At the DFT (PBEsol) level, a neutral nitrogen interstitial in Ga12TiY3 in P4/mmm (32-atom supercell, elemental reference states) shows a defect formation energy of 0.49 eV.
According to SevenNet-l3i5 (machine-learned potential), a neutral Al vacancy (next to 8 Ag and 4 Al) in Ag2Al5 in I4/mmm (35-atom cell, Ag-rich) has a defect formation energy of 0.08 eV.
At the hybrid DFT (HSE06) level, neutral arsenic on the gallium site (site 4 of 4) in Al3As5Ga4P2 in Cm (42-atom supercell, elemental reference states) shows a defect formation energy of 2.55 eV.
At the DFT (LDA) level, a neutral As interstitial in InGaAs2 in R3 (32-atom cell, from the pure elements) (remark: doubtful: it includes the strain energy of another functional's geometry) shows a defect formation energy of 1.63 eV.
At the MACE-MPA-0 (machine-learned potential) level, a neutral platinum vacancy in B33 HfPt in Cmcm (24-atom cell, Hf-rich growth conditions) shows a defect formation energy of 0.97 eV.
According to DFT (PBEsol), neutral sodium on the cadmium site in CdGeNa2Se4 in I-4 (32-atom supercell, elemental reference states) has a defect formation energy of 0.61 eV.
According to DFT (LDA), a neutral aluminum vacancy (site 2 of 6) in AgAl6NiTi4 in Imm2 (24-atom supercell, elemental reference states) (remark: doubtful: it includes the strain energy of another functional's geometry) has a defect formation energy of 2.40 eV.
According to DFT (r2SCAN), a neutral potassium self-interstitial in Br4Cs2InK in P2/m (32-atom supercell, elemental reference states) (remark: doubtful: it includes the strain energy of another functional's geometry) has a defect formation energy of 0.63 eV.
According to DFT (PBEsol), a neutral C interstitial in Pt6Zn8Al in R-3 (30-atom cell, from the pure elements) has a defect formation energy of 2.72 eV.
At the optB88-vdW level, a neutral scandium vacancy in BiO8Sc2W in Cmmm (24-atom supercell, elemental reference states) (remark: doubtful: it includes the strain energy of another functional's geometry) shows a defect formation energy of 13.33 eV.
According to DFT (r2SCAN), neutral gallium on the indium site in ordered Sc0.25In0.25Ga0.5N in R-3m (32-atom supercell, elemental reference states) has a defect formation energy of -0.47 eV.
According to MACE-MPA-0 (machine-learned potential), a neutral oxygen interstitial in InNb15 in Pm-3m (32-atom cell, In-rich growth conditions) has a defect formation energy of -2.73 eV.
At the PET-OMat-S (machine-learned potential) level, a neutral copper interstitial in ordered Sn0.4Ge0.6Te in Cm (40-atom supercell, elemental reference states) shows a defect formation energy of 0.86 eV.
At the DFT (PBEsol) level, a neutral oxygen vacancy (site 1 of 2) in LuO8Si2Ta in I-4m2 (36-atom supercell, elemental reference states) shows a defect formation energy of 5.71 eV.
According to DFT (LDA), a neutral Ag-on-W antisite in W3Ag in Pm-3m (32-atom cell, W-rich) has a defect formation energy of -1.03 eV.
According to hybrid DFT (HSE06), a neutral calcium vacancy in CaCuO2 in Cmmm (32-atom supercell, elemental reference states) (remark: doubtful: it includes the strain energy of another functional's geometry) has a defect formation energy of 8.00 eV.
At the DFT (PBEsol) level, a neutral Y-on-Rh antisite in Y2RhSi2 in C2/m (30-atom cell, from the pure elements) shows a defect formation energy of 2.91 eV.
According to r²SCAN+rVV10, a neutral sulfur vacancy (site 4 of 4) in Mo2S8WZr in P-6m2 (36-atom supercell, elemental reference states) has a defect formation energy of 2.69 eV.
At the PET-MAD-S 1.6 (machine-learned potential) level, neutral arsenic on the gallium site (site 4 of 6) in As4Ga6NP in Cm (36-atom supercell, elemental reference states) shows a defect formation energy of 1.63 eV.
According to PET-OMat-S (machine-learned potential), a neutral Pd vacancy in ScPdAuAg in I-4m2 (32-atom cell, from the pure elements) has a defect formation energy of 1.74 eV.
At the DFT (PBEsol) level, a neutral strontium vacancy (site 3 of 4) in IrRhSr6 in Amm2 (24-atom supercell, elemental reference states) shows a defect formation energy of 1.41 eV.
At the SevenNet-l3i5 (machine-learned potential) level, a neutral Ga-on-Sc antisite in Sc6Ga2O in Fm-3m (36-atom cell, from the pure elements) shows a defect formation energy of -0.24 eV.
According to DFT (PBEsol), a neutral titanium vacancy (site 2 of 3) in PtSi4Ti3 in Pm (32-atom supercell, elemental reference states) has a defect formation energy of 1.91 eV.
According to DFT (LDA), a neutral Te interstitial in Pb6S2SeTe3 in C2 (36-atom cell, from the pure elements) (remark: doubtful: it includes the strain energy of another functional's geometry) has a defect formation energy of 1.00 eV.